## brookite TiO2 [Pbca], +1% biaxial strain in the (001) plane
SevenNet-0 (machine-learned potential) results
strain-induced change in total energy: 1.908 meV/atom
mean biaxial stress (tension positive): 2.727 GPa